Fe2Al13 [P-1, no. 2]; r²SCAN; total magnetic moment per atom 0.00 μ_B/atom
LiSnN(0001) surface [P6_3mc, no. 186]; r2SCAN+rVV10 (remark: may be polar); surface formation energy 0.96 J/m^2
Cu2GeTeS2(112) surface [Imm2, no. 44]; r2SCAN+rVV10 (remark: may be polar); surface formation energy 0.59 J/m^2
MgCoSi2(010) surface [Cmcm, no. 63], nonmagnetic calculation; r²SCAN; surface formation energy 1.36 J/m^2
CdBe4Te5 [I-4m2]; r2SCAN+rVV10; shear modulus of elasticity 32 GPa; tensile modulus 81 GPa
GaAlS3 [Cc]; HSE; computed minimum direct band gap 3.34 eV; computed Eg^SOC 3.34 eV; crystal density 2.88 g/cm3; signed distance to the hull of all other phases (positive above) 22 meV per atom
In4SeS5 [Pmmn, no. 59]; r2SCAN+rVV10; volume 24.3 Å^3/atom
Rb6OBr4 [R-3c]; r2SCAN+rVV10; crystal density 3.58 g/cm3; signed distance to the hull of all other phases (positive above) -13 meV per atom; cohesive energy per atom 3.02 eV/atom